With r2SCAN+rVV10, we obtain for the reaction In-O-H* + ZnEt2 → In-O-ZnEt* + C2H6 (next cycle's ligand exchange; following O-H* + InMe3 → O-InMe2* + CH4 and then O-InMe2* + H2O → O-InMe(OH)* + CH4 and then O-InMe(OH)* + H2O → O-In(OH)2* + CH4; the grafted In is bonded to one O and one OH of the surface) on α-cristobalite SiO2(101) with 4.9 single silanols per nm² (1.63 nm² cell) (remark: the starting surface has a lower form) an E_HOMO (slab, vs. vacuum, before reaction) of -7.62 eV, a vacuum-referenced LUMO level of the slab prior to the reaction of -2.60 eV and an outward dipole moment of the cell at the transition state relative to the unreacted surface of -0.14 e Å.
With r2SCAN+rVV10, we obtain for the reaction GeCl3* + H* → GeCl2* + HCl(g) (elimination from an adsorbed fragment; the group's Cl leaves with the other site's H, and its Ge atom bonds to that site) at two bonded surface atoms (Ge-GeCl3 and Ge-H) on otherwise H-covered Si(110) (1.25 nm² cell) (remark: its k-points omit Γ, so the gap may be too wide) an E_HOMO (slab, vs. vacuum, before reaction) of -6.01 eV, a vacuum-referenced LUMO level of the slab prior to the reaction of -3.97 eV, an energy of the slab's highest occupied state with respect to vacuum after reaction and desorption of any gaseous byproduct of -5.78 eV and an E_LUMO of the reacted slab vs. vacuum (any gas-phase product removed) of -4.19 eV.